DFT results

compound	space group	system	theory	result
Ti₂RuNiBi₂	I4̄2d, tetragonal	-	LC-ωPBE	C33 274.2 GPa; C44 66.08 GPa; Poisson's ratio (Voigt–Reuss–Hill average) 0.316; longitudinal sound velocity vl (polycrystalline) 5.063 km/s; polycrystalline transverse sound velocity 2.625 km/s; Debye temperature from elastic constants 332.0 K
TaWZr₂S₈	P3m1, trigonal	-	r2SCAN+D3(BJ)	C33 47.09 GPa; C44 7.64 GPa; Poisson's ratio (Voigt–Reuss–Hill average) 0.282
Ti5Zn2Al	I4/mmm	-	HSE06 hybrid DFT	C33 168.9 GPa; C44 103.4 GPa; Poisson's ratio (Voigt–Reuss–Hill average) 0.273; longitudinal sound velocity vl (polycrystalline) 6.246 km/s; polycrystalline transverse sound velocity 3.491 km/s; Debye temperature from elastic constants 459.1 K
Fe₂IrB₃	R32, rhombohedral	-	r2SCAN meta-GGA	C33 710.1 GPa; C44 199.3 GPa; Poisson's ratio (Voigt–Reuss–Hill average) 0.282; longitudinal sound velocity vl (polycrystalline) 7.089 km/s; polycrystalline transverse sound velocity 3.905 km/s; Debye temperature from elastic constants 624.1 K
In₃PAs₂	I4̄m2, tetragonal	-	r2SCAN meta-GGA	C33 87.48 GPa; C44 40.86 GPa; Poisson's ratio (Voigt–Reuss–Hill average) 0.284; hardness (Vickers, empirical estimate) 4.644 GPa; longitudinal sound velocity vl (polycrystalline) 4.398 km/s; polycrystalline transverse sound velocity 2.414 km/s
BaAgAlF₆	P312, trigonal	-	DFT (PBEsol)	C33 57.51 GPa; C44 25.85 GPa; median energy of optical transitions 12.90 eV; Poisson's ratio (Voigt–Reuss–Hill average) 0.381; longitudinal sound velocity vl (polycrystalline) 4.178 km/s; polycrystalline transverse sound velocity 1.831 km/s
GdAgOS	P4/nmm, tetragonal	-	r2SCAN meta-GGA	C33 110.1 GPa; C44 26.07 GPa; maximum spin magnetic moment on a single atom 6.917 μB; Poisson's ratio (Voigt–Reuss–Hill average) 0.308; longitudinal sound velocity vl (polycrystalline) 4.292 km/s; polycrystalline transverse sound velocity 2.261 km/s
Ba₃CaSe₄	P4/mmm, tetragonal	-	HSE06 hybrid DFT	C33 90.39 GPa; C44 18.02 GPa; Poisson's ratio (Voigt–Reuss–Hill average) 0.251; longitudinal sound velocity vl (polycrystalline) 3.936 km/s; polycrystalline transverse sound velocity 2.271 km/s; Debye temperature from elastic constants 231.2 K
Nb₂Co₅NiAl₄	I4/mmm, tetragonal	-	r2SCAN meta-GGA	C33 334.2 GPa; C44 137.6 GPa; Poisson's ratio (Voigt–Reuss–Hill average) 0.264; longitudinal sound velocity vl (polycrystalline) 6.962 km/s; polycrystalline transverse sound velocity 3.945 km/s; Debye temperature from elastic constants 567.5 K
Hf2V3Rh	R-3m	-	HSE06 hybrid DFT	C33 313.2 GPa; C44 95.77 GPa; Poisson's ratio (Voigt–Reuss–Hill average) 0.312; longitudinal sound velocity vl (polycrystalline) 5.328 km/s; polycrystalline transverse sound velocity 2.785 km/s; Debye temperature from elastic constants 367.9 K
Ta2W3Al2	R-3m	-	DFT (PBEsol)	C33 457.8 GPa; C44 27.82 GPa; Poisson's ratio (Voigt–Reuss–Hill average) 0.397; longitudinal sound velocity vl (polycrystalline) 4.407 km/s; polycrystalline transverse sound velocity 1.823 km/s; Debye temperature from elastic constants 243.7 K
Cs₃NbO₈	I4̄2m, tetragonal	fixed Rb₃NbO₈ cell	r2SCAN meta-GGA	C33 76.71 GPa; C44 8.98 GPa; Poisson's ratio (Voigt–Reuss–Hill average) 0.377; longitudinal sound velocity vl (polycrystalline) 4.070 km/s; polycrystalline transverse sound velocity 1.812 km/s; Debye temperature from elastic constants 238.0 K